DFT results

Compound, Symmetry, Theory, Remark, Mixing enthalpy with respect to I4/mcm Mn₂B and I4/mcm Mn₂C [meV atom⁻¹]
Mn₈B₃C, #89, LAK, doubtful: it includes the strain energy of another functional's geometry, 112.3